{"formula": "amorphous indium zinc oxide with an atomic In:Zn ratio of 1:5", "case": "Zn atom (bonded to 3 O and 1 H; to 4 O without the defect; 1.69 Å from the defect) at an O vacancy holding one H (charge +1; as H on metal; the missing O was bonded to 4 Zn; nearest metals Zn at 1.9 Å, Zn at 2.0 Å, Zn at 2.2 Å, Zn at 2.3 Å and Zn at 2.7 Å)", "xc": "DFT (r2SCAN)", "remark": "such values missed their lab check; a learned potential made the glass", "⁶⁷Zn quadrupole coupling C_Q (eQV_zz/h) [MHz]": 8.4, "asymmetry η_Q of the quadrupole coupling tensor": 0.81}
{"formula": "amorphous gallium zinc oxide with an atomic Ga:Zn ratio of 1:1", "case": "Zn atom (bonded to 4 O; 3.45 Å from the defect) at an O vacancy (charge +2; the missing O was bonded to 2 Ga and 1 Zn; nearest metals Ga at 2.7 Å, Ga at 3.2 Å, Ga at 3.3 Å, Zn at 3.4 Å and Ga at 3.5 Å)", "xc": "DFT (r2SCAN)", "remark": "such values missed their lab check; a learned potential made the glass; includes a lasting rearrangement of the glass", "⁶⁷Zn quadrupole coupling C_Q (eQV_zz/h) [MHz]": 13.5, "asymmetry η_Q of the quadrupole coupling tensor": 0.80}
{"formula": "non-crystalline InGaZnO4 formed by cooling at 3 kelvin per picosecond", "case": "Zn atom (bonded to 4 O; 2.48 Å from the defect) at interstitial H (charge -1; as a hydroxyl; nearest metals Ga at 2.3 Å, Zn at 2.4 Å, Zn at 2.5 Å, Zn at 2.6 Å and In at 2.6 Å)", "xc": "HSE06 on r²SCAN geometries", "remark": "such values missed their lab check; a learned potential made the glass; it may ionize in a larger cell; metals trap two of the electrons, and in HSE06 such forms are almost never as stable as charge +1", "⁶⁷Zn quadrupole coupling C_Q (eQV_zz/h) [MHz]": -27.5}
{"formula": "amorphous In-Ga-Zn-O (In:Ga:Zn = 2:1:3)", "case": "Zn atom (bonded to 4 O; 3.04 Å from the defect) at interstitial H (charge +1; as a hydroxyl; nearest metals Ga at 2.2 Å, Zn at 2.4 Å, Zn at 2.6 Å, Ga at 2.9 Å and In at 2.9 Å)", "xc": "DFT (r2SCAN)", "remark": "such values missed their lab check; a learned potential made the glass", "⁶⁷Zn quadrupole coupling C_Q (eQV_zz/h) [MHz]": -18.4, "asymmetry η_Q of the quadrupole coupling tensor": 0.67}